Calculated properties

At the r²SCAN level, SrCaZn2F8 in I-4 shows a maximum clamped-film piezoelectric constant e_31,f of 0.23 C/m² and an energy-harvesting figure of merit FOM_max of 0.52 GPa.